DFT results

At the DFT-r2SCAN level, KSi (space group I41/acd) shows a total magnetic moment per atom of 0.00 Bohr magnetons per atom.